Calculated properties

Crystal	Space group	Case	Functional	Ionization energy [eV]
Ge4Si	C2/m	(100) surface, 5.7 Å film, hydrogen-capped	HSE06@PBE	5.39
Ti2Te3	C2/m	(010) surface, 7.5 Å film	TM	4.41
Tl3AsSe3	R3m	(11-20) surface, 9.8 Å film	DFT-r2SCAN	4.83
K₂CdCl₄(100) slab	C2/m	17.2 Å thick film	DFT (LDA)	6.31
alpha-V2O5	Pmmn	(100) surface, 3.5 Å film	DFT-HSE06	9.16
Cr₂Ag₂SbS₆(010) slab	C2/m	5.4 Å thick film	DFT-r2SCAN	5.41
Na₄HgP₂(112̄0) slab	R3̄m	7.5 Å thick film	DFT-PBEsol	3.52
ordered Si₀.₅Ge₀.₅(001) slab	Fmmm	14.6 Å slab, dangling bonds saturated with H	DFT-HSE06	4.60
UO3	P212121	(100) surface, 10.4 Å film	DFT-r2SCAN	7.25
SrCaGe(100) slab	P4/nmm	22.0 Å thick film	DFT-r2SCAN	2.88
In2HfCl2Br4	C2/m	(001) surface, 17.9 Å film	DFT-HSE06	6.98
CaPb2Br6	-	neutral Pb vacancy in a sheet, 27-atom cell	r2SCAN+rVV10	7.14